Calculated properties

crystal & case & method & remark & Arrhenius activation energy of the gaseous product's desorption step, 250 °C [eV] & log10 of the pre-exponential factor for product desorption in s⁻¹ at 250 °C & log10 k in s⁻¹ for the product desorption step at 250 °C \\
\hline
a-SiO$_2$ (4.1 OH/nm²) & reaction O-H* + AlMe2(OiPr) → O-AlMe2* + iPrOH (AlMe2(OiPr) = isopropoxodimethylaluminium) at a full inhibitor layer of bis(dimethylamino)dimethylsilane (bound by SiMe2(NMe2)2 + H* → SiC4H12N* + C2H7N; 2.1 per nm²), 1.45 nm² cell, gas at 10 Pa & transition-state theory on r²SCAN+rVV10 & not checked against measurements; one patch of a glass that a learned potential made; the slab has a lower form; with estimated vibrations & 0.91 & 17.0 & 8.2 \\